DFT results

1. Cs2KCoF6 [Immm]: r2SCAN+U elastic stiffness C44 16.2 GPa, elastic stiffness C55 15.7 GPa, elastic stiffness C66 11.6 GPa
2. Mn₂FeSbO₆ [P2₁/c, No. 14]: r2SCAN+U energy offset ΔE to the next same-spin valence band 0.00 eV
3. sodalite-type Ca₄Al₆WO₁₆ [I4̄3m, No. 217]: DFT-r2SCAN E_form -3.17 eV atom⁻¹
4. Hf₄NiRu₃ [Pmmm, No. 47]: DFT-r2SCAN magnetic moment per atom 0.00 Bohr magnetons per atom